Calculated properties

1. F-covered Ge(110) with one adatom bound to each topmost Ge, etch step (*Ge)(*GeF)GeF2 + H2O(g) → (*Ge)GeF2(OH) + *GeHF (H2O breaking the Ge-Ge chain bond; once the site has reacted with 1 F2), 1.36 nm² cell: HSE06-D3(BJ)//r2SCAN+rVV10 (remark: not checked against measurements) binding energy of the reactant to the surface (negative if bound) -0.63 eV, product energy minus the sum of the isolated reactant energies -0.31 eV
2. InF3(01-12) surface, ligand transfer F* + HI → I* + HF, which hands I to a top In atom (originally bonded to 6 F), 1.17 nm² cell: RPBE//r2SCAN+rVV10 (remark: not checked against measurements) initial-state adsorption energy E_ads (negative values indicate binding) 0.13 eV, overall reaction energy, separated reactants to separated products -0.44 eV, reaction energy from the separated reactants to the adsorbed products, before desorption -0.65 eV, energy change on desorption of the gaseous product 0.20 eV
3. fluorinated (-111) surface of monoclinic HfO2 with 18.3 F atoms per nm², ligand transfer F* + Si(CH3)3(NMe2) → NMe2* + SiF(CH3)3, which hands NMe2 to a top Hf atom (originally bonded to 5 F and 3 O), 1.31 nm² cell: rev-vdW-DF2//r2SCAN+rVV10 (remark: not checked against measurements; the starting site has a lower form; the surface is metastable, as it has a lower form) initial-state adsorption energy E_ads (negative values indicate binding) -0.49 eV, overall reaction energy, separated reactants to separated products 0.11 eV, reaction energy from the separated reactants to the adsorbed products, before desorption -0.31 eV, energy change on desorption of the gaseous product 0.42 eV, ΔE_r between separated reactants and separated products, surface in its lowest-lying structure found -0.07 eV
4. Si(110), with one F on each top Si atom, etch step (*Si)(*SiF)SiF2 + H2O(g) → (*Si)SiF2(OH) + *SiHF (H2O breaking the Si-Si chain bond; once the site has reacted with 1 F2), 1.25 nm² cell: rev-vdW-DF2//r2SCAN+rVV10 (remark: not checked against measurements) binding energy of the reactant to the surface (negative if bound) -0.46 eV, product energy minus the sum of the isolated reactant energies -0.70 eV, ΔE_r for the best of the sites examined (separated reactants to product) -0.74 eV
5. hydroxylated (101) surface of α-cristobalite SiO2, 4.9 OH nm⁻², all single silanols, reaction O-Ni(acac)* + H2S → O-Ni(SH)* + Hacac (co-reactant's ligand exchange; following O-H* + Ni(acac)2 → O-Ni(acac)* + Hacac; the grafted Ni is bonded to one O and one OH of the surface), 1.63 nm² cell: rev-vdW-DF2//r2SCAN+rVV10 (remark: not checked against measurements) binding energy before reaction (negative if bound) -0.45 eV, reaction energy ΔE, separated reactants → separated products 0.51 eV, reaction energy ΔE, separated reactants → separated products, at the most favorable site found 0.44 eV, reaction energy from separated reactants to adsorbed products, before desorption -0.29 eV, ΔE_des of the gaseous product 0.80 eV
6. β-Si3N4(0001) (NH2: 6.0/nm², NH: 6.0/nm²), reaction N-H* + PO(OMe)3 → N-PO(OMe)2* + MeOH (first ligand exchange), 1.50 nm² cell: HSE06-D3(BJ)//r2SCAN+rVV10 with a ωB97M-V cluster correction (remark: not checked against measurements) initial-state adsorption energy ΔE_ads (negative if energetically favourable) -0.69 eV, overall reaction energy ΔE (isolated reactants → isolated products) -0.36 eV, reaction energy from isolated reactants to adsorbed products (before desorption) -0.73 eV, energy required to desorb the gaseous product 0.38 eV
7. GaN(0001), with three Cl for every four top Ga atoms, ligand transfer Cl* + H(Me2amd) → Me2amd* + HCl (Me2amd = N,N'-dimethylacetamidinate), which hands Me2amd to a top Ga atom (originally bonded to 3 N and 2 Cl), 1.05 nm² cell: RPBE//r2SCAN+rVV10 (remark: not checked against measurements; the polar slab has an unscreened field) initial-state adsorption energy E_ads (negative values indicate binding) 0.22 eV, overall reaction energy, separated reactants to separated products 2.04 eV, reaction energy from the separated reactants to the adsorbed products, before desorption 3.37 eV, ΔE_r between separated reactants and separated products, surface in its lowest-lying structure found 1.87 eV
8. hydroxyl-covered α-Al2O3(0001) surface bearing 15.3 bridging OH groups nm⁻², reaction W(CO)6 → W(CO)5* + CO (neutral ligand's displacement), 1.37 nm² cell: HSE06-D3(BJ)//r2SCAN+rVV10 (remark: not checked against measurements) binding energy before reaction (negative if bound) -0.57 eV, reaction energy ΔE, separated reactants → separated products 0.40 eV, reaction energy ΔE, separated reactants → separated products, at the most favorable site found 0.16 eV, reaction energy from separated reactants to adsorbed products, before desorption 0.17 eV, ΔE_des of the gaseous product 0.23 eV